Formula; Symmetry; Theory; Remark; Formation enthalpy [eV/atom]
tetragonal ordered ZnSn₀.₅Si₀.₅As₂; I4̄2m; PET-OMAD-S (machine-learned potential); -; -0.15
orthorhombic V₅Ge; Cmmm; BLYP; doubtful: it includes the strain energy of another functional's geometry; -0.07
orthorhombic K₂TlPO₄; Imm2; r2SCAN+D3(BJ)-ATM; -; -2.17
hexagonal Ag₂SbTe; P6̄m2; WC; -; 0.05
tetragonal SrAuSn; P4/nmm; hybrid DFT (HSE06); -; -0.61
tetragonal Ir₃Ge; I4/mcm; MS1; -; -0.10
monoclinic BiPS₂I₂; Pm; rVV10; -; -0.43
IrPtAl2; Cmme; r2SCAN+D3(BJ); -; -0.92
monoclinic ScInNb₂O₈; P2; DFT (PBEsol); -; -2.77
cubic CrSnO₄; P2₁3; DFT (r2SCAN); -; -1.70
rhombohedral BaLa₂ZrO₆; R3; mBEEF; -; -3.61
triclinic Tl₄H₄TeSe₃; P1; PBEsol+D3(BJ); doubtful: it includes the strain energy of another functional's geometry; 0.00